Simulation summary

Q: What does r²SCAN on HSE06 geometries give for Au replacing Al (AuAl) in corundum (aluminum(III) oxide) (charge -1, spin 1/2, about C1 symmetry, nucleus: O with 3 Al at 1.80 to 1.94 Å and 1 Au at 2.05 Å, 2.05 Å from the atom with the most spin) (remark: the sign means little, as η is near 1)?
A: The ¹⁷O NQCC is 2.72 MHz.

Task: estimate the DD-PBE0 on HSE06 geometries result for the Nb–N complex (Nb(Hf)–N(i)) in baddeleyite-type hafnium(IV) oxide (charge +1, spin 1/2, about C1 symmetry, nucleus: O with 1 Nb at 1.98 Å and 2 Hf at 2.10 to 2.14 Å, 2.9 Å from the atom with the most spin) (remark: this charge is never the stable one; the sign means little, as η is near 1).
Answer: ¹⁷O NQCC -2.28 MHz

Q: What does DD-PBE0 on HSE06 geometries give for the Si–Ta complex (SiHf–TaHf) in ordered Hf0.5Zr0.5O2 (Pc) (polar orthorhombic phase, Hf and Zr in alternate (001) planes, charge 0, spin 1/2, about C1 symmetry, nucleus: O with 1 Ta at 2.10 Å, 2 Zr at 2.15 to 2.20 Å and 1 Hf at 2.26 Å, 2.1 Å from the atom with the most spin) (remark: this charge is never the stable one; the sign means little, as η is near 1)?
A: The ¹⁷O NQCC is 0.79 MHz.